Computed values

formula	space group	system	theory	remark	⁷³Ge principal hyperfine coupling constant of smallest magnitude [MHz]	⁷³Ge principal hyperfine coupling constant of intermediate magnitude [MHz]	germanium-73 hyperfine interaction along the principal axis of strongest coupling [MHz]
rutile GeO2	P4_2/mnm	Ga dopant on a Ge site paired with an Al dopant on a Ge site, charge -1, spin 1/2, about Cs symmetry, nucleus: Ge with 6 O at 1.83 to 1.95 Å, 1.95 Å from the atom with the most spin	HSE06	the isotropic part lacks core polarization	8.00	8.39	9.09